We ran DFT-r2SCAN on O_i in a-InGaZnO4 (at a site where it rests at charge 0 as a peroxide ion, with O bonded to Ga at 1.91 Å, In at 2.13 Å, and O bonded to In at 2.19 Å, In at 2.33 Å) (remark: a learned potential made the glass; not checked against measurements, and a related check on crystals missed; a single hole may be bound too weakly; one site in one model; includes a lasting rearrangement of the glass) and found that its effective correlation energy U is -0.15 eV.
We ran HISS on V_O defect in the interface region of a-SiO2 on a-InGaZnO4 (3.0 Å into the amorphous SiO2 from interface 2, at a site bonded to 2 Si) (remark: one site in one model; not converged with the cell's size; the same calculation in HSE06 missed its lab check) and found that its effective correlation energy U (charge +1) is -3.43 eV.
When N_O in amorphous In-Ga-Zn-O (In:Ga:Zn = 2:3:1) (at an O site originally bonded to Ga at 1.85 Å, Ga at 2.02 Å, In at 2.09 Å) is calculated with HSE06 (relaxed in HSE06) (remark: a learned potential made the glass; not checked against measurements, and a related check on crystals missed; one site in one model; includes a lasting rearrangement of the glass), the effective correlation energy U is -0.33 eV.
When self-trapped holes (a peroxide at charge +2) in amorphous In-Ga-Zn oxide (In:Ga:Zn = 1:1:4) (on atoms within a few Å of an O site at the top of the valence band, originally bonded to Zn at 1.87 Å, Zn at 1.94 Å, Zn at 1.96 Å) is calculated with DD-PBE0 (remark: a learned potential made the glass; not checked against measurements, and a related check on crystals missed; a single hole may be bound too weakly; one site in one model; a lower form of another sort isn't counted), the effective correlation energy U is -1.26 eV.
When N on O's site in amorphous In-Ga-Zn oxide (In:Ga:Zn = 1:1:2) (at an O site originally bonded to Ga at 1.92 Å, Zn at 1.94 Å, Zn at 2.03 Å, In at 2.20 Å) is calculated with DD-PBE0 (remark: a learned potential made the glass; not checked against measurements, and a related check on crystals missed; a single hole may be bound too weakly; one site in one model), the effective correlation energy U is -0.12 eV.
We ran HISS on V_O defect in the interface region of a-Al2O3 on a-In3GaZn2O8 (1.4 Å into the amorphous Al2O3 from interface 2, at a site bonded to 3 Al) (remark: one site in one model; a nearby site is lower; a lower state of another sort isn't counted; includes a wider rearrangement of the stack; not converged with the cell's size; a lower structure may be missing; the same calculation in HSE06 missed its lab check) and found that its effective correlation energy U (charge +1) is -1.67 eV.
When a peroxide defect (q = +2) formed by hole self-trapping in amorphous In-Ga oxide with In:Ga = 2:1 (on atoms within a few Å of an O site at the top of the valence band, originally bonded to In at 2.14 Å, In at 2.19 Å, In at 2.20 Å, In at 2.27 Å) is calculated with DD-PBE0 (remark: a learned potential made the glass; not checked against measurements, and a related check on crystals missed; a single hole may be bound too weakly; one site in one model), the effective correlation energy U is -0.78 eV.
We ran DFT-r2SCAN on V_O defect in the interface region of a-ZrO2 on a-Al2O3 (1.7 Å into the amorphous ZrO2 from interface 2, at a site bonded to 1 Al + 2 Zr) (remark: one site in one model; a nearby site is lower; a lower state of another sort isn't counted; includes a wider rearrangement of the stack; the carrier is trapped on other atoms nearby; not converged with the cell's size; a lower structure may be missing; the same calculation in HSE06 missed its lab check) and found that its effective correlation energy U (charge +1) is 1.54 eV.
We ran DD-PBE0 on N_O in amorphous In-Ga-Zn-O (In:Ga:Zn = 2:1:2) (at an O site originally bonded to Zn at 2.03 Å, Zn at 2.08 Å, In at 2.11 Å, In at 2.25 Å) (remark: a learned potential made the glass; not checked against measurements, and a related check on crystals missed; a single hole may be bound too weakly; one site in one model) and found that its effective correlation energy U is -0.04 eV.
When C at an interstitial site near the interface between (11-20)-oriented 4H-SiC and its SiO2 overlayer (0.9 Å into the amorphous SiO2 from interface 1, bonded to 1 C + 1 O at charge +2, bonded to 1 O at charge -2) is calculated with TASK (remark: one site in one model; includes a wider rearrangement of the stack; the defect moves or rebonds away from this site; the same calculation in HSE06 missed its lab check), the effective correlation energy U (charge +1) is -0.88 eV.
When a near-interface Si vacancy in SiO2/Si0.75Ge0.25(001) with the Si0.75Ge0.25 strained to match Si (2.0 Å into the Si0.75Ge0.25 from interface 2, at a site bonded to 4 Si) is calculated with HISS (remark: one site in one model; the defect moves or rebonds away from this site; includes a wider rearrangement of the stack; not converged with the cell's size; the same calculation in HSE06 missed its lab check), the effective correlation energy U (charge -1) is -0.01 eV.
We ran HSE06 (relaxed in HSE06) on the self-trapped-hole peroxide state (q = +2) in a-In-Ga-Zn-O with In:Ga:Zn = 1:4:1 (on atoms within a few Å of an O site at the top of the valence band, originally bonded to Ga at 1.84 Å, Zn at 2.04 Å, Ga at 2.18 Å, In at 2.27 Å) (remark: a learned potential made the glass; not checked against measurements, and a related check on crystals missed; one site in one model; includes a lasting rearrangement of the glass) and found that its effective correlation energy U is -0.27 eV.
When a Si vacancy near the interface of SiO2 on Si(001) under 1.5% biaxial tension (2.1 Å into the Si from interface 1, at a site bonded to 4 Si) is calculated with DFT-r2SCAN (remark: one site in one model; the defect moves or rebonds away from this site; includes a wider rearrangement of the stack; a lower state of another sort isn't counted; the same calculation in HSE06 missed its lab check), the effective correlation energy U (charge 0) is 0.93 eV and the effective correlation energy U (charge -1) is 0.04 eV.
We ran DFT-r2SCAN on N_O in amorphous In-Ga-Zn-O (In:Ga:Zn = 2:1:3) (at an O site originally bonded to Zn at 1.85 Å, Zn at 2.10 Å, In at 2.15 Å) (remark: a learned potential made the glass; not checked against measurements, and a related check on crystals missed; a single hole may be bound too weakly; one site in one model) and found that its effective correlation energy U is -0.20 eV.
We ran DFT-r2SCAN on near-interfacial O_i defect in an a-Al2O3/a-InGaZnO4 stack (5.0 Å into the amorphous Al2O3 from interface 2, bonded to 2 Al + 1 O at charge 0, bonded to 3 Al at charge -2) (remark: one site in one model; not converged with the cell's size; the same calculation in HSE06 missed its lab check) and found that its effective correlation energy U (charge -1) is -0.15 eV.
When interstitial O2 in amorphous In-Zn-O (In:Zn = 1:1) (at a site beside a void where it rests at charge 0 as a triplet O2 molecule, with O bonded to Zn at 2.39 Å, and O bonded to Zn at 2.46 Å) is calculated with DD-PBE0 (remark: a learned potential made the glass; not checked against measurements, and a related check on crystals missed; one site in one model; includes a lasting rearrangement of the glass), the effective correlation energy U is 0.36 eV.